First-principles data

Compound & Case & Theory & Remark & Result \\
\hline
a-SiO2 surface at a coverage of 4.1 OH/nm² & band of the bend of OH bonded to Si (mixed with the motion of the slab's own bonds; the lower in wavenumber of 2 such; one mode per cell) at the reacting site before the step O-H* + SiH2I2 → O-SiH2I* + HI, 1.5 nm² cell & r²SCAN+rVV10 & such values missed their lab check in r2SCAN+rVV10; one small patch, and a learned potential made the glass; less sure, as it couples to atoms that were held & ν̃_harm 830 cm-1 \\
clean Cu(100) single-crystal surface & ordered monolayer of the carboxylic acid C12H25NO2 (R-COOH → RCOO* + ½ H2, R = 11-aminoundecyl), 3.94 molecules per nm², 1 per cell & r²SCAN+rVV10 on rev-vdW-DF2 geometries & not checked against measurements & monolayer formation energy per molecule from the uncoated substrate and the vapor (negative values favorable) -2.21 eV; work function of the bare surface 4.66 eV \\
B1 MgO & Hf_Mg center, charge +1, spin 1/2, about D4h symmetry, nucleus: Hf with 6 O at 2.08 to 2.17 Å, part of the defect and with the most spin & hybrid DFT (HSE06) & hardly checked against measurements for such a metal; the orbital term is left out, and may be large; the isotropic part lacks core polarization & hafnium-177 hyperfine interaction tensor eigenvalue closest to zero -83.9 MHz; principal component of A(¹⁷⁷Hf) with the second-largest magnitude -83.9 MHz; ¹⁷⁷Hf A-tensor eigenvalue of largest magnitude -138 MHz \\
a-InGaZnO4 surface at a coverage of 6.9 OH/nm² & band of the bend of OH bonded to Ga (one mode per cell) at the reacting site before the step O-H* + O-Si(SiCl3)Cl2* → (O)2Si(SiCl3)Cl* + HCl (earlier: Si2Cl6 binds at O-H and loses Cl as HCl; SiCl3 = trichlorosilyl), 1.2 nm² cell & DFT-PBEsol & such values missed their lab check in r2SCAN+rVV10; one small patch, and a learned potential made the glass & ν̃_harm 835 cm-1 \\
Ta-terminated (0001) face of θ-TaN & ordered monolayer of the phosphonic acid C6H7O3P (R-PO(OH)2 → RPO3H* + ½ H2, R = phenyl), 3.36 molecules per nm², 1 per cell & rev-vdW-DF2 & a packing that reacted further is lower, so the layer may not last & mean number of adsorbate–substrate bonds 3 per molecule; average length of the bonds between the molecule's oxygen and surface tantalum 2.23 Å \\
Hf-substituted GaAs (F-43m, Ga-site dopant fraction 6.25%, dopant concentration 1.4×10²¹ cm⁻³) & periodic array of neutral dopants, at the undoped r2SCAN lattice, no spin-orbit coupling & TASK on r²SCAN geometries & not checked against measurements & first moment of the lowest majority-spin Hf d conduction-band level above the VBM 2.78 eV; bottom of the lowest majority-spin Hf d level in the conduction band, above the valence band edge 2.47 eV; E_top − E_VBM of the lowest majority-spin Hf d resonance in the conduction band 2.98 eV; occupancy of the lowest majority-spin Hf d level in the conduction band 0.0 %; Hf-projected weight of the lowest spin-majority Hf d state in the conduction band 33 % \\
Si0.5Ge0.5 grown pseudomorphically on Si(001) & Ge atom (bonded to 2 Si at 2.39 to 2.62 Å and 2 Ge at 2.45 to 2.51 Å; 3.5 Å from the defect's centre; 2.4 Å into the Si0.5Ge0.5 from the interface) at a Ge vacancy (charge -2; 4.9 Å into the Si0.5Ge0.5 from the interface) in a stack & r²SCAN ΔSCF on HSE06 geometries & atoms' shifts narrowly missed their lab check; one small model of the interface & ΔBE(Ge 2p) vs. the interior average of defect-free Si0.5Ge0.5 -0.81 eV \\
bare monoclinic HfO2(-111) slab & one impact of a neutral 50 eV Ar atom, incident at 30° from the normal, on a line that passes 0.55 Å from Hf 1.2 Å below the top and 1.68 Å from O 0.6 Å below the top, slab at 0 K, depths below the host's highest atom, negative above it & r²SCAN molecular dynamics & one trajectory, not a mean & instantaneous projectile kinetic energy (t = 24.9 fs) 8.16 eV; instantaneous projectile kinetic energy (t = 31.4 fs) 22.26 eV; instantaneous projectile kinetic energy (t = 37.6 fs) 23.29 eV; instantaneous projectile kinetic energy (t = 43.7 fs) 23.67 eV; instantaneous projectile kinetic energy (t = 55.8 fs) 23.87 eV; instantaneous projectile kinetic energy (t = 61.8 fs) 23.89 eV \\